Crystal & System & Theory & Average outward movement of the atoms coordinating the defect site [angstrom] & Maximum atomic displacement in the host lattice [angstrom] \\
\hline
tetragonal AgCl2Cs & V_Ag×, 32-site supercell & r2SCAN & 0.097 & 0.156 \\